Task: estimate the r²SCAN result for C substituting for Si at the coincidence interface of C54 TiSi2(001) with N-terminated TiN(111) (substituting on the most compressed Si site, one solute atom per 1.38 nm², matched at 7:19 surface cells, rotated by 4.2°, TiN strained by -3.1% and -3.6%, with a the shortest axis and c the longest) (remark: not checked against measurements; an idealized interface, with no sites tried inside the TiN).
Answer: segregation energy from its most stable form, off the lattice sites beside an empty Si site, in bulk TiSi2 (negative if bound) -1.43 eV

Task: estimate the RPBE result for C replacing Si at the N-terminated wurtzite AlN(000-1)/C54 TiSi2(001) coincidence interface (one solute in every 0.79 nm², 4:9 surface cells coincident, 0.1° twist, AlN lattice strained by 2.5% and 1.9%, axes ordered from a (shortest) to c (longest)) (remark: not checked against measurements; an idealized interface, with no sites tried inside the AlN; a lower, rearranged form isn't counted; the solute relaxes over 1 Å off that site).
Answer: segregation energy from its most stable form, off the lattice sites beside an empty Si site, in bulk TiSi2 (negative if bound) (most stable site) -1.91 eV